According to r²SCAN, an O atom (bonded to 3 In; 3.50 Å from the defect) at interstitial H (charge -1; as a hydroxyl; nearest metals Zn at 2.4 Å, Ga at 2.5 Å, In at 2.5 Å, In at 2.8 Å and Ga at 3.2 Å) in a-InGaZnO₄ (low density, 5.53 g/cc) (remark: such values missed their lab check; a learned potential made the glass; metals trap two of the electrons, and in HSE06 such forms are almost never as stable as charge +1; includes a lasting rearrangement of the glass) has a ¹⁷O quadrupole coupling constant (C_Q) of 5.11 MHz and an EFG asymmetry parameter η of 0.62.